DFT results

- a-InGaZnO (In:Ga:Zn = 1:3:2), O atom (bonded to 2 Ga and 1 Zn; 3.73 Å from the defect) at an O vacancy with one H 3.9 Å away (charge -1; as H on metal; the missing O was bonded to 1 Ga and 3 Zn; the metals nearest to the vacant site are Ga at 1.6 Å, Zn at 1.6 Å, Ga at 2.0 Å, Ga at 3.2 Å and Ga at 3.3 Å): LAK on r²SCAN geometries (remark: such values missed their lab check; a learned potential made the glass; it may ionize in a larger cell; metals trap two of the electrons, and in HSE06 such forms are almost never as stable as charge +1) ¹⁷O quadrupole coupling constant (C_Q) 4.87 MHz
- amorphous ternary oxide containing indium and gallium in a mole ratio of 1 to 2, O atom (bonded to 1 In and 2 Ga; 2.85 Å from the defect) at interstitial H (charge +1; as a hydroxyl; nearest metals Ga at 2.5 Å, Ga at 2.6 Å, Ga at 2.8 Å, Ga at 2.9 Å and In at 3.1 Å): HSE06 on r²SCAN geometries (remark: such values missed their lab check; a learned potential made the glass; includes a lasting rearrangement of the glass) ¹⁷O quadrupole coupling constant (C_Q) 3.52 MHz
- amorphous ternary oxide containing indium and gallium in a mole ratio of 1 to 5, O atom (bonded to 3 Ga at 1.88 to 1.92 Å), pristine structure from quench run 7: r²SCAN with semicore states (remark: such values missed their lab check; a learned potential made the glass) ¹⁷O quadrupole coupling constant (C_Q) 3.58 MHz
- a-InGaZnO (In:Ga:Zn = 2:1:3), O atom (bonded to 1 In and 2 Zn; 3.00 Å from the defect) at an O vacancy (charge 0; the missing O was bonded to 2 In, 1 Ga and 1 Zn; nearest metals In at 1.7 Å, Zn at 1.9 Å, Ga at 2.1 Å, In at 2.7 Å and Zn at 3.7 Å): r2SCAN (remark: such values missed their lab check; a learned potential made the glass) ¹⁷O quadrupole coupling constant (C_Q) 4.36 MHz, quadrupolar asymmetry 0.63
- amorphous ternary oxide containing gallium and zinc in a mole ratio of 2 to 1, O atom (bonded to 2 Ga and 1 Zn at 1.81 to 2.06 Å), pristine structure from quench run 8: r²SCAN with semicore states (remark: such values missed their lab check; a learned potential made the glass) ¹⁷O quadrupole coupling constant (C_Q) 4.94 MHz
- amorphous In-Ga-Zn oxide (In:Ga:Zn = 1:4:1), O atom (bonded to 3 Ga; 3.60 Å from the defect) at interstitial H (charge -1; as H on metal; nearest metals Ga at 1.7 Å, Ga at 1.8 Å, Ga at 2.7 Å, Ga at 2.9 Å and Zn at 3.2 Å): HSE06 on r²SCAN geometries (remark: such values missed their lab check; a learned potential made the glass; usually not the lowest form at this charge) ¹⁷O quadrupole coupling constant (C_Q) 5.67 MHz
- amorphous ternary oxide containing indium and gallium in a mole ratio of 2 to 1, O atom (bonded to 3 In and 1 Ga; 3.24 Å from the defect) at an O vacancy (charge 0; the missing O was bonded to 2 In and 2 Ga; nearest metals In at 1.7 Å, Ga at 1.7 Å, In at 2.1 Å, Ga at 2.9 Å and Ga at 3.6 Å): LAK on r²SCAN geometries (remark: such values missed their lab check; a learned potential made the glass; includes a lasting rearrangement of the glass) ¹⁷O quadrupole coupling constant (C_Q) -2.45 MHz
- InGaZnO4 (amorphous, quench rate = 3 K/ps), O atom (bonded to 2 Ga and 1 Zn; 3.79 Å from the defect) at an O vacancy with one H 2.9 Å away (charge -1; as H on metal; the missing O was bonded to 3 In; the metals nearest to the vacant site are In at 1.9 Å, In at 1.9 Å, In at 2.0 Å, Zn at 2.9 Å and Ga at 3.5 Å): r2SCAN (remark: such values missed their lab check; a learned potential made the glass; metals trap two of the electrons, and in HSE06 such forms are almost never as stable as charge +1; includes a lasting rearrangement of the glass) ¹⁷O quadrupole coupling constant (C_Q) 3.13 MHz, quadrupolar asymmetry 0.73
- amorphous ternary oxide containing indium and zinc in a mole ratio of 2 to 1, O atom (bonded to 4 In; 3.32 Å from the defect) at an O vacancy (charge 0; the missing O was bonded to 3 In; nearest metals In at 1.6 Å, In at 2.0 Å, In at 2.1 Å, Zn at 3.6 Å and Zn at 3.6 Å): r2SCAN (remark: such values missed their lab check; a learned potential made the glass) ¹⁷O quadrupole coupling constant (C_Q) 2.15 MHz, quadrupolar asymmetry 0.73
- In2O3 (amorphous), O atom (bonded to 4 In; to 3 In without the defect; 3.34 Å from the defect) at an O vacancy holding two H (charge 0; as two H on metals; the missing O was bonded to 3 In; nearest metals In at 2.2 Å, In at 2.3 Å, In at 2.4 Å, In at 3.2 Å and In at 3.2 Å): r2SCAN (remark: such values missed their lab check; a learned potential made the glass) ¹⁷O quadrupole coupling constant (C_Q) 2.43 MHz, quadrupolar asymmetry 0.71
- a-InGaZnO (In:Ga:Zn = 2:3:1), O atom (bonded to 2 In, 1 Ga and 1 Zn; to 2 In and 1 Zn without the defect; 3.14 Å from the defect) at an O vacancy (charge +2; the missing O was bonded to 3 In; nearest metals In at 2.2 Å, In at 2.4 Å, In at 2.7 Å, Ga at 2.8 Å and Zn at 3.3 Å): r2SCAN (remark: such values missed their lab check; a learned potential made the glass; the sign means little, as η is near 1) ¹⁷O quadrupole coupling constant (C_Q) -2.88 MHz, quadrupolar asymmetry 0.98
- amorphous Ga-Zn oxide (Ga:Zn = 5:1), O atom (bonded to 3 Ga and 1 Zn; 3.29 Å from the defect) at an O vacancy (charge +2; the missing O was bonded to 3 Ga; nearest metals Ga at 1.9 Å, Ga at 2.6 Å, Ga at 2.8 Å, Ga at 3.0 Å and Ga at 3.0 Å): LAK on r²SCAN geometries (remark: such values missed their lab check; a learned potential made the glass; includes a lasting rearrangement of the glass) ¹⁷O quadrupole coupling constant (C_Q) 4.84 MHz
- amorphous ternary oxide containing indium and gallium in a mole ratio of 3 to 1, O atom (bonded to 2 In and 1 Ga at 1.85 to 2.16 Å), pristine structure from quench run 6: LAK on r²SCAN geometries (remark: such values missed their lab check; a learned potential made the glass) ¹⁷O quadrupole coupling constant (C_Q) 4.66 MHz
- amorphous In-Ga-Zn oxide (In:Ga:Zn = 3:2:1), O atom (bonded to 3 In and 1 Zn; 1.65 Å from the defect) at interstitial H (charge +1; as a hydroxyl; nearest metals Ga at 2.4 Å, Zn at 2.4 Å, Zn at 2.6 Å, In at 2.6 Å and In at 2.7 Å): HSE06 on r²SCAN geometries (remark: such values missed their lab check; a learned potential made the glass) ¹⁷O quadrupole coupling constant (C_Q) 4.82 MHz
- amorphous In-Ga-Zn oxide (In:Ga:Zn = 2:1:2), O atom (bonded to 2 Ga and 2 Zn; 3.43 Å from the defect) at an O vacancy with one H 3.5 Å away (charge -1; as H on metal; the missing O was bonded to 2 In and 1 Zn; the metals nearest to the vacant site are In at 1.6 Å, Zn at 1.7 Å, Zn at 1.8 Å, In at 3.6 Å and Zn at 4.0 Å): LAK on r²SCAN geometries (remark: such values missed their lab check; a learned potential made the glass; metals trap two of the electrons, and in HSE06 such forms are almost never as stable as charge +1) ¹⁷O quadrupole coupling constant (C_Q) 1.94 MHz
- a-InGaZnO (In:Ga:Zn = 1:3:6), O atom (bonded to 3 Zn; 3.39 Å from the defect) at an O vacancy holding one H (charge +1; as H on metal; the missing O was bonded to 2 Ga and 1 Zn; nearest metals Ga at 1.8 Å, Ga at 1.8 Å, Zn at 2.6 Å, Zn at 3.2 Å and Ga at 3.4 Å): r2SCAN (remark: such values missed their lab check; a learned potential made the glass) ¹⁷O quadrupole coupling constant (C_Q) 4.11 MHz, quadrupolar asymmetry 0.41